Simulation summary

r²SCAN gives SrAu2In2 (P4/nmm) a heat of formation of -0.62 eV per atom.
r²SCAN predicts that Hf2Cu7 (C2/m) has a heat of formation of -0.17 eV per atom.
r2SCAN+rVV10 gives La4Y3ScTe8 (R-3m) a heat of formation of -1.66 eV per atom.
r²SCAN predicts that ScMgPt (Pnma) has a heat of formation of -0.95 eV per atom.
r2SCAN+rVV10 predicts that SrSmInBr6 (P-31c) has a heat of formation of -1.88 eV per atom.
r2SCAN+rVV10 gives C14H15NO (P-1) a heat of formation of -0.11 eV per atom.
r²SCAN predicts that ScTi4Rh5 (P4/mmm) has a heat of formation of -0.84 eV per atom.
r²SCAN gives Mn5Fe5Si2C2 (Cmcm) a heat of formation of -0.14 eV per atom.
r2SCAN+rVV10 predicts that Cs2IrCl4F2 (C2/m) has a heat of formation of -1.82 eV per atom.
r²SCAN predicts that Sr6Zn2Bi (Immm) has a heat of formation of -0.35 eV per atom.
r2SCAN+rVV10 gives Na2SrNpBr8 (P2/m) a heat of formation of -1.83 eV per atom.
r2SCAN+rVV10 predicts that RbPbNpCl6 (P-31c) has a heat of formation of -2.06 eV per atom.